Computed values

Task: estimate the PET-OMat-S (machine-learned potential) result for BaSr2ZrAl2O9 [P-3m1, No. 164] (+1% (0001) biaxial strain) (remark: without LO-TO splitting).
Answer: maximum zone-center phonon frequency (no LO-TO splitting) 732 cm^-1

Q: What does r2SCAN meta-GGA give for SrAuCuSi2 [I-4m2]?
A: The lattice constant a is 4.283 Å, the c-axis length is 10.12 Å, the mass density is 7.232 g/cm^3 and the mean nearest-neighbour distance is 2.622 Å.

Q: What does r2SCAN meta-GGA give for AgCd2AlTe4 [I-42m, No. 121] (at p = 6 GPa) (remark: without LO-TO splitting)?
A: The maximum zone-center phonon frequency (no LO-TO splitting) is 344 cm^-1.

Task: estimate the SCAN result for GeP (germanium phosphide) [I4mm, No. 107] (at the lattice parameters of SnP).
Answer: DOS near E_F (about ±0.2 eV) 0.300 states/eV per atom and average electron speed at the Fermi level 11.32 10⁵ m/s

Task: estimate the PET-OMAD-S+D3(BJ) (machine-learned potential) result for RbKS [P42/mmc, No. 131].
Answer: lowest zone-centre optic mode frequency (negative when imaginary) 67.32 cm^-1, average lattice thermal conductivity at 300 K 2.150 W/m·K, lattice thermal conductivity κ_⊥ (normal to c) at 300 K 2.232 W/m·K, κ_ph ∥ c at 300 K 1.986 W/m·K and mean κ_lat of the monoisotopic crystal at T = 300 K 2.156 W/m·K

Task: estimate the GGA-PBEsol result for Ta2NbV2 [Amm2].
Answer: mass density 11.70 g/cm^3, mean nearest-neighbour distance 2.703 Å, lattice constant a 4.453 Å, unit cell dimension b 4.458 Å, c-axis length 15.92 Å and Ta–neighbour distance averaged over the 8 closest atoms 2.759 Å

Q: What does B1WC give for O [Cmcm]?
A: The calculated band gap is 2.40 eV.

Q: What does MEAM (force field) give for dhcp palladium ([11-20] axis strained uniaxially by +1.6%)?
A: The lowest zone-centre optic mode frequency (negative when imaginary) is 62.58 cm^-1.

Q: What does r2SCAN meta-GGA give for AgGaGeSe4 [I-4, No. 82] (remark: without LO-TO splitting)?
A: The maximum zone-center phonon frequency (no LO-TO splitting) is 274 cm^-1.

Q: What does GGA-PBEsol give for Ca4Ta2O9 [P63/m, No. 176]?
A: The c13 is 59.44 GPa, the c33 is 131.1 GPa, the c44 is 44.38 GPa, the Hill-averaged Poisson ratio is 0.295, the longitudinal sound velocity v_l (polycrystalline) is 5.686 km/s and the polycrystalline shear wave velocity is 3.065 km/s.

Q: What does SCAN+rVV10 give for WRu2Si [P4/mmm, No. 123]?
A: The DOS near E_F (about ±0.2 eV) is 0.481 states/eV per atom and the average electron speed at the Fermi level is 5.889 10⁵ m/s.

Task: estimate the r²SCAN+D3(BJ) result for HfZr2Se3Te3 [P31m, No. 157].
Answer: formation energy from the elements -1.30 eV/atom

Q: What does GGA-PBEsol give for Sc2RhZn [P4/mmm, No. 123]?
A: The c33 is 137.7 GPa, the c44 is 59.02 GPa, the ħω_p,c is 4.968 eV, the bulk resistivity × MFP, directional mean is 10.68 10⁻¹⁶ Ω m², the in-plane ρλ product is 10.43 10⁻¹⁶ Ω m² and the (ρλ)_c is 11.22 10⁻¹⁶ Ω m².

Q: What does HSE06 hybrid DFT give for PbClI [P-1, No. 2]?
A: The calculated band gap is 3.43 eV.

Task: estimate the PET-OMat-S (machine-learned potential) result for AlBN2 [R3m] (at 1.5 GPa).
Answer: average lattice thermal conductivity at 300 K 26.38 W/m·K, lattice thermal conductivity κ_⊥ (normal to c) at 300 K 20.99 W/m·K, κ_ph ∥ c at 300 K 37.17 W/m·K and mean κ_lat of the monoisotopic crystal at T = 300 K 26.64 W/m·K

Task: estimate the DFT-LDA result for Ga3AlP2As2 [R3m] (+2% biaxial strain in the (11-20) plane).
Answer: cell volume per atom 21.6 Å³/atom